Simulation summary

When B2CO in I-42d is calculated with DD-r2SCANH, the theoretical minimum direct band gap is 5.737 eV.